Calculated properties

Q: What does r2SCAN give for orthorhombic BaIn4Ga [#63]?
A: The volume-normalized absorption cross section of a small nanosphere in water (400–700 nm) is 12 μm²/μm³ and the volume-normalized absorption cross section of a small nanosphere in water (700–1350 nm) is 3.1 μm²/μm³.

Q: What does r2SCAN give for monoclinic Sr2BiPoO6 [#14]?
A: The volume-normalized absorption cross section of a small nanosphere in water (400–700 nm) is 3.7 μm²/μm³ and the volume-normalized absorption cross section of a small nanosphere in water (700–1350 nm) is 17 μm²/μm³.

Q: What does r2SCAN give for orthorhombic ZrNiSi [#62]?
A: The volume-normalized absorption cross section of a small nanosphere in water (400–700 nm) is 13 μm²/μm³ and the volume-normalized absorption cross section of a small nanosphere in water (700–1350 nm) is 4.2 μm²/μm³.

Q: What does r2SCAN give for orthorhombic CuAgAu4 [#65]?
A: The volume-normalized absorption cross section of a small nanosphere in water (400–700 nm) is 31 μm²/μm³ and the volume-normalized absorption cross section of a small nanosphere in water (700–1350 nm) is 1.3 μm²/μm³.